Simulation summary

We ran DFT-HSE06 on a lutetium substitutional on scandium in Sc2Pt5Ge [Pbam, No. 55] (1 of 8 replaced) and found that its substitution energy is 0.16 eV.

When a (001)-oriented film of Ba4PtP (roughly 10 angstroms thick, using the ordered phase's crystallographic axes, outermost platinum atoms replaced by palladium) is calculated with HSEsol, the calculated bandgap is 0.00 eV.

We ran rigid-ion Morse (force field) on a (010)-oriented Ca5ZnO6 surface [C2/m, No. 12] (slab thickness = 10.0 Å) and found that its specific surface energy is 1.43 J/m2.

When the neutral selenium vacancy (site 5 of 5) in W3MoS3Se5 [P3m1, No. 156] (relative to the pure elements, supercell of 36 atoms) is calculated with DFT-r2SCAN (remark: doubtful: it includes the strain energy of another functional's geometry), the energy of formation is 2.79 eV.

When a (001)-oriented ScSeS surface [C2/m, No. 12] (slab thickness = 20.2 Å) is calculated with DFT-PBEsol, the E_vac − E_CBM is 4.63 eV.

We ran WC on CuAgSn8 [C222, No. 21] and found that its density of states N(E) averaged over approximately EF ± 0.4 eV is 0.455 states/eV per atom.

We ran WC on the neutral germanium vacancy in SnGeTe2 [Fdd2, No. 43] (relative to the pure elements, supercell of 32 atoms) (remark: doubtful: it includes the strain energy of another functional's geometry) and found that its energy of formation is 0.85 eV.

We ran r2SCAN+D3(BJ)-ATM on a neutral Zr vacancy (site 1 of 2) in ZrCuGa [P-6m2] (36-atom cell, from the pure elements) and found that its energy of formation is 4.03 eV.

We ran MACE-MPA-0 (machine-learned potential) on Y3GaO [Cmcm, No. 63] and found that its bulk modulus B0 is 72 GPa.

When Ta2MoS5Se [Cm, No. 8] is calculated with rVV10, the minimum optical phonon frequency ω_min at the Γ point (imaginary modes negative) is 103.4 cm⁻¹.

When the (001) surface of RuRh2 [I4/mmm] (22.7 Å film) is calculated with HISS, the work function is 4.77 eV.

When a (10-10)-oriented HfNi3Ge2 surface [P63/mmc, No. 194] (slab thickness = 3.5 Å) is calculated with r2SCAN+rVV10, the calculated bandgap is 0.00 eV.